The etch step (*O)2SiF2 + Cl2(g) → (*O)SiClF2 + *OCl (Cl2 breaking the Si-O back bond) on α-quartz SiO2(0001) with 9.7 geminal silanols per nm² (1.44 nm² cell) was studied in HSE06-D3(BJ)//r2SCAN+rVV10 with a ωB97M-V cluster correction (remark: r2SCAN+rVV10 missed its lab check on barriers; a lower path may exist), where its activation energy E$_a$ with respect to the adsorbed reactant state equals 3.37 eV, its relative TS energy (separated reactants = 0) equals 3.05 eV and its overall activation energy (maximum energy increase from any state to any subsequent state) equals 3.37 eV.

The etch step H(g) → H (on its neighbour Si), with the surface's Si-Si parted (the first reaction of H• near the Si-Si back bond of (*Si)2(*SiH)SiH) on Si(100)-(2×1), with one H on each dimer atom (1.18 nm² cell) was studied in r2SCAN+rVV10 (remark: this method missed its lab check on barriers; another bond may react more easily; no saddle was found; semilocal DFT tends to lower or remove radicals' barriers), where its activation barrier relative to the initial state equals 0.00 eV.

Within HSE06-D3(BJ)//r2SCAN+rVV10, the reaction H* + H* → H2(g) (recombinative desorption) at the two atoms of one dimer (Si-H and Si-H) on H-covered Si(001)-2×1, with one Ge atom in the nearest like top site that isn't bonded to the site (2.36 nm² cell) (remark: r2SCAN+rVV10 missed its lab check on barriers) is found to have an E$_{act}$ of 2.65 eV and an activation energy of the reverse reaction starting from the adsorbed products of 0.53 eV.

Within HSE06-D3(BJ)//r2SCAN+rVV10, the etch step (*N)2SiF2 + FNO(g) → (*N)SiF3 + *N(NO) (FNO breaking the Si-N back bond; once the site has reacted with 1 HF; the site also has a dative bond to *NH2) on β-Si3N4(0001) with 6.0 NH2 and 6.0 NH per nm² (1.50 nm² cell) (remark: r2SCAN+rVV10 missed its lab check on barriers; a lower path may exist) is found to have an energy barrier from the adsorbed state of 0.64 eV, a transition-state energy vs. reactants at infinite separation of 0.30 eV, a reverse activation barrier, E$_a$,rev of 1.03 eV and an overall energy barrier (largest energy rise from any state to any later state) of 0.74 eV.